DFT-r2SCAN gives the 193Ir nuclear gamma resonance (NGR) spectrum of IrPd3Sc4 (space group P4/mmm) a δIS (Ir, rel. to Ir metal) of 1.33 mm/s. DFT-r2SCAN predicts that the 193Ir nuclear gamma resonance (NGR) spectrum of Ir3La4 (space group I-43d) has a δIS (Ir, rel. to Ir metal) of 2.91 mm/s. DFT-r2SCAN gives the 193Ir nuclear gamma resonance (NGR) spectrum of Ir2RuW (space group Cmcm) a δIS (Ir, rel. to Ir metal) of 0.79 mm/s. DFT-r2SCAN predicts that the 193Ir Mössbauer spectrum of CoIrSe6 (space group P-1) has a δIS (Ir, rel. to Ir metal) of -0.74 mm/s. DFT-r2SCAN gives the 193Ir nuclear gamma resonance (NGR) spectrum of CuGaIrTi (space group F-43m) a δIS (Ir, rel. to Ir metal) of 1.04 mm/s and a ΔEQ(Ir) of 0.00 mm/s. DFT-r2SCAN predicts that the 193Ir Mössbauer spectrum of CaIr3Sn2 (space group P6/mmm) has a δIS (Ir, rel. to Ir metal) of -0.91 mm/s. DFT-r2SCAN gives the 193Ir Mössbauer spectrum of MgCm2IrO6 (space group P21/c) a δIS (Ir, rel. to Ir metal) of -1.14 mm/s. r2SCAN+rVV10 predicts that the 193Ir nuclear gamma resonance (NGR) spectrum of Ir2Te2Y5 (space group Cmce) has a δIS (Ir, rel. to Ir metal) of 2.15 mm/s. r2SCAN+rVV10 gives the 193Ir Mössbauer spectrum of IrTeI (space group P21/m) a δIS (Ir, rel. to Ir metal) of -0.77 mm/s. DFT-r2SCAN gives the 193Ir nuclear gamma resonance (NGR) spectrum of IrMo2Pt (space group Pmmm) a δIS (Ir, rel. to Ir metal) of 0.95 mm/s. DFT-r2SCAN gives the 193Ir nuclear gamma resonance (NGR) spectrum of Cr3Ir4Rh (space group I4/mmm) a δIS (Ir, rel. to Ir metal) of 1.01 mm/s. r2SCAN+rVV10 predicts that the 193Ir nuclear gamma resonance (NGR) spectrum of Cl7IrTe7 (space group P-1) has a δIS (Ir, rel. to Ir metal) of -0.58 mm/s.